Simulation summary

Within B2GP-PLYP-D3(BJ)//ωB97X-D3(BJ), the gas-phase dissociative electron attachment e⁻ + GeF4(NHMe2) → GeF3(NHMe2)⁻ (as loosely held pieces) + F (remark: not checked against measurements) is found to have a thermochemical threshold energy at 0 K of 2.15 eV. Within B2GP-PLYP-D3(BJ)//ωB97X-D3(BJ), the gas-phase dissociative ionization e⁻ + hfac → CF3CCHC(O)CF3⁺ (rearranged) + O + 2 e⁻ (parent molecule: the neutral radical of the hexafluoroacetylacetonato ligand) (remark: not checked against measurements) is found to have a thermochemical threshold energy at 0 K of 13.58 eV. Within PBE0-D3(BJ)//ωB97X-D3(BJ), the vapor-phase ion-pair formation reaction [InF3]2 + e⁻ → [InF3]⁺ + [InF3]⁻ + e⁻ (remark: not checked against measurements) is found to have a thermochemical threshold energy at 0 K of 12.23 eV. the gas-phase dissociative electron attachment e⁻ + CrO2HEt → CrO2Et + H⁻ was studied in ωB97M-V//ωB97X-D3(BJ) (remark: not checked against measurements; unsure, as CCSD(T) disagrees; the double hybrid and the other functionals disagree), where its thermochemical threshold energy at 0 K equals 1.30 eV. Within ωB97M-V//ωB97X-D3(BJ), the gas-phase dissociative electron attachment e⁻ + C2H5I → CH2I⁻ + CH3 (parent molecule: iodoethane) (remark: not checked against measurements) is found to have a thermochemical threshold energy at 0 K of 2.70 eV. Within PBE0-D3(BJ)//ωB97X-D3(BJ), the gas-phase dissociative ionization e⁻ + CoO2 → CoO + O⁺ + 2 e⁻ (remark: not checked against measurements; a ground state's spin is unsure) is found to have a thermochemical threshold energy at 0 K of 17.33 eV. Within r2SCAN-D4//ωB97X-D3(BJ), the polar dissociation of an isolated AlHBr2 molecule to AlBr2⁺ and H⁻ by electron impact (remark: not checked against measurements) is found to have a thermochemical threshold energy at 0 K of 10.31 eV. Within B2GP-PLYP-D3(BJ)//ωB97X-D3(BJ), the polar dissociation of an isolated SnF4(NH3) molecule to SnF3(NH3)⁺ and F⁻ by electron impact (remark: not checked against measurements) is found to have a thermochemical threshold energy at 0 K of 9.16 eV.